Compound & System & Method & Remark & Sublimation entropy at 298 K and 1 bar [J/(mol K)] \\
\hline
sublimation 1/2 Ti2(C8H14NO2)2(OiPr)6(s) → TiC17H35NO5(g) (C8H14NO2 has SMILES COCCN=C(C)C=C(C)[O-]) & molecular solid, space group P-1, 1 formula unit in the primitive cell, assumed isostructural with the zirconium analog & rev-vdW-DF2 & this method missed its lab check on differences between like compounds; probably too high, as the crystal has no thermal expansion or disorder; a very soft mode may overstate the entropy and pressure & 342 \\
solid Cr(C7H5F3)(C7H5N) (C7H5F3 has SMILES FC(F)(F)c1ccccc1, C7H5N has SMILES N#Cc1ccccc1) & molecular crystal in the P21/c structure, primitive cell of 4 formula units & rev-vdW-DF2 & this method missed its lab check on differences between like compounds; probably too high, as the crystal has no thermal expansion or disorder & 213 \\
solid Dy(hfac)3(C4H6N2)2 (C4H6N2 has SMILES Cn1ccnc1) & molecular crystal, space group C2/c, 2 formula units per primitive cell, an ordered model of a disordered crystal & rev-vdW-DF2 & this method missed its lab check on differences between like compounds; probably too high, as the crystal has no thermal expansion or disorder; the volume may be wrong, to judge by measurements; a very soft mode may overstate the entropy and pressure & 343 \\